{"compound": "hexagonal RbPbAs", "space_group": "P6_3mc", "method": "hybrid DFT (HSE06)", "calculated smallest valence-to-conduction band separation at the same k-point [eV]": 0.86, "calculated fundamental gap including spin–orbit effects [eV]": 0.44, "calculated smallest direct gap including spin–orbit coupling (SOC) [eV]": 0.48}
{"compound": "CsSrSbCl6", "space_group": "P312", "method": "hybrid DFT (HSE06)", "calculated smallest valence-to-conduction band separation at the same k-point [eV]": 4.40, "calculated fundamental gap including spin–orbit effects [eV]": 4.09, "calculated smallest direct gap including spin–orbit coupling (SOC) [eV]": 4.11}